formula; case; method; remark; result
aqueous cleavage of the Si-O bond of SiF2-O in the ring SiF2O(SiH2O)4 (a cluster model of SiO2) by F⁻; microsolvated by 3 extra waters, 1 mol/L etchant, associative route; ωB97M-V/SMD//B3LYP-D4; this method missed its lab check; "electronic energy of the third intermediate relative to the separated reactants (adduct) -67.8 kJ/mol; electronic energy of the fourth transition state relative to the separated reactants (Si-O breaks) -66.6 kJ/mol; electronic energy of the product complex relative to the separated reactants -93.5 kJ/mol"
an SnS-type monolayer of GeS; at +2% biaxial strain, in a form with the polar displacement turned along the zigzag axis, on the polar form's lattice; DFT (LDA); not checked against measurements; energy relative to the polar form 100.62 meV per 4-atom cell
amorphous Si3N4 with 4.3 NH2 and 4.3 NH per nm²; "tetrakis(dimethylamido)hafnium adsorbed on a full inhibitor layer of trichloro(propyl)silane (bound by Si(nPr)Cl3 + H* → SiC3H7Cl2* + HCl; 2.6 per nm²), less one molecule per cell,, 1.16 nm² cell"; transition-state theory on optB88-vdW//r2SCAN+rVV10; "not checked against measurements; a better pose may have been missed; one patch of a glass that a learned potential made; the slab has a lower form; with estimated vibrations"; "log10 of the rate constant of molecular desorption in s⁻¹ (150 °C) 10.1; log10 of the rate constant of molecular desorption in s⁻¹ (250 °C) 11.8; log10 of the rate constant of molecular desorption in s⁻¹ (350 °C) 13.0"
Heusler AlCu2Zr; crystal structure from r2SCAN; LAK; -; product ρλ of resistivity and mean free path (constant mean free path) 12.4 ×10⁻¹⁶ Ω m²
Mo in place of Si at the MoSi2(110) (tetragonal) / TiN(111) (N-terminated) coincidence interface; interface supercell with 4:9 surface cells, twist 0.1°, TiN strain components 0.9% and 0.6%, 1 antisite atom per 0.71 nm²; DFT-PBEsol; "not checked against measurements; an idealized interface, with no sites tried inside the TiN; the antisite atom relaxes over 1 Å off that site"; segregation energy from a substitutional site in bulk MoSi2 (negative if bound) (most stable site) -3.28 eV
Au_3 cluster on the clean TiC(100) surface; lowest-energy isomer identified, without surface reaction; DFT-PBEsol; the same calculation in r2SCAN+rVV10 missed its lab check; "binding energy per atom against isolated adatoms (positive if bound) 0.65 eV; energy to detach one atom as an isolated adatom 1.25 eV; energy per atom relative to the bulk metal 0.64 eV; binding energy per atom against free atoms (positive if bound) 3.09 eV"
wurtzite AlN alloyed with Zn and Ta at 25% and 12.5% of the cation sites, respectively; fully relaxed Al30Zn12Ta6N48 supercell, one special quasi-random structure; DFT (LDA); the same calculation in r2SCAN+rVV10 missed its lab check; electromechanical coupling kt² 11.0 %
rocksalt-structured AlN with substitutional Gd at a cation fraction of 25%; fully relaxed Al36Gd12N48 supercell, one special quasi-random structure; DFT-r2SCAN; the same calculation in r2SCAN+rVV10 missed its lab check; energy relative to the wurtzite phase 433.9 meV per formula unit